First-principles data

| Compound | Symmetry | System | Functional | Remark | Result |
|---|---|---|---|---|---|
| ZnPdAu$_{6}$ | I4/mmm | fixed CdPdAu$_{6}$ cell | r2SCAN meta-GGA | without LO-TO splitting | highest phonon wavenumber at q = 0 (without LO–TO splitting) 159 cm-1 |
| Mg$_{3}$V$_{2}$O$_{8}$ (magnesium orthovanadate) | Cmce | - | r2SCAN meta-GGA | without LO-TO splitting | highest phonon wavenumber at q = 0 (without LO–TO splitting) 925 cm-1 |
| Hf$_{2}$ZrTa$_{3}$Cu$_{2}$ | I4mm | - | DFT (PBEsol) | doubtful: it relaxed to a cell whose proportions differ from the given one's by over 8% | enthalpy of formation 0.1 eV/atom |
| GaNbO$_{4}$ (gallium orthoniobate) | F-43m | - | r2SCAN meta-GGA | doubtful | electron effective mass m* 0.83 m_e |